formula & method & remark & result \\
\hline
one Ru adatom on free-standing monolayer 1H-MoS2 with three vacant S columns around one ring & rev-vdW-DF2 on r2SCAN+rVV10 geometries & not checked against measurements; assumes that the spin changes freely; leaving the opening costs more & barrier to pass through the sheet from where it lands 0.93 eV \\
single Mn atom on unsupported pristine monolayer hexagonal BN at 4% equibiaxial tensile strain & r2SCAN+rVV10 & not checked against measurements; assumes that the spin changes freely & barrier to pass through the sheet from where it lands 4.76 eV \\
Li single atom + V_Se(top) in free-standing 1H-MoSe2 monolayer & rev-vdW-DF2 on r2SCAN+rVV10 geometries & not checked against measurements; the top is a crossing of two electronic states & barrier to pass through the sheet from where it lands (from above) 3.79 eV; barrier to pass through the sheet from where it lands (from below) 3.42 eV \\
isolated Fe atom on a suspended pristine 1T-PtSe2 monolayer & rev-vdW-DF2 on r2SCAN+rVV10 geometries & not checked against measurements; may not be converged; a trap on the path costs more to leave & barrier to pass through the sheet from where it lands 0.11 eV \\
isolated Fe atom on a suspended pristine 1T-ZrS2 monolayer & HSE06+rVV10 on r2SCAN+rVV10 geometries & not checked against measurements & barrier to pass through the sheet from where it lands 2.73 eV \\
Cu adatom on free-standing 1H-MoS2 monolayer with a θ = 21.8° 5-7 tilt GB featuring Mo-Mo bonds & RPBE on r2SCAN+rVV10 geometries & not checked against measurements; leaving the opening costs more & barrier to pass through the sheet from where it lands 1.31 eV; barrier to pass through the sheet from its deepest site 1.27 eV \\
Sb adatom on a free-standing 1H-MoSe2 monolayer with a V_Se2 column vacancy (top and bottom Se of the same column missing) & HSE06+rVV10 on r2SCAN+rVV10 geometries & not checked against measurements; leaving the opening costs more & barrier to pass through the sheet from where it lands 1.84 eV \\
isolated Mn atom on a suspended pristine 1T-HfSe2 monolayer & r2SCAN+rVV10 & not checked against measurements & barrier to pass through the sheet from where it lands 2.15 eV \\
one S atom on free-standing monolayer h-BN with a divacancy & HSE06-D3(BJ) on r2SCAN+rVV10 geometries & r2SCAN+rVV10 missed the one such barrier measured; bonds of the sheet break open; the top is no saddle, but the path's highest minimum; only between two bound sites, not for getting free; leaving the opening costs more; partly strain, at r2SCAN+rVV10's lattice constant & barrier to pass through the sheet from where it lands 0.00 eV \\
Ti (single atom) / free-standing pristine 1L 1H-MoTe2 & r2SCAN+rVV10 & not checked against measurements; a trap on the path costs more to leave; assumes that the spin changes freely & barrier to pass through the sheet from where it lands 0.76 eV \\
one Ir atom on free-standing graphene with a 21.8° tilt boundary of pentagons and heptagons & RPBE on r2SCAN+rVV10 geometries & not checked against measurements & barrier to pass through the sheet from where it lands 3.37 eV \\
Ru (single atom) / free-standing pristine 1L 1H-MoTe2 & r2SCAN+rVV10 & not checked against measurements; a trap on the path costs more to leave & barrier to pass through the sheet from where it lands 0.66 eV \\
one V atom on a substrate-free 1H-NbS2 single layer with an isolated S vacancy in the upper atomic plane of S & rev-vdW-DF2 & not checked against measurements & barrier to pass through the sheet from where it lands (from above) 1.32 eV; barrier to pass through the sheet from where it lands (from below) 1.85 eV \\
single Pd adatom on free-standing monolayer h-BN with one B monovacancy under 4% biaxial tensile strain & r2SCAN+rVV10 & not checked against measurements; leaving the opening costs more & barrier to pass through the sheet from where it lands 0.98 eV \\
isolated Cr atom on a suspended pristine 1T-TiS2 monolayer & r2SCAN+rVV10 & not checked against measurements; assumes that the spin changes freely & barrier to pass through the sheet from where it lands 2.22 eV \\
one Mn atom on free-standing monolayer 1T-TiS2 with two S vacancies, one in each face and as close as they can be & r2SCAN+rVV10 & not checked against measurements; the empty opening is metastable & barrier to pass through the sheet from where it lands 1.09 eV \\